Computed values

Gd₃O₆Ti (P2₁/c) | r2SCAN+U | formation enthalpy -3.59 eV atom⁻¹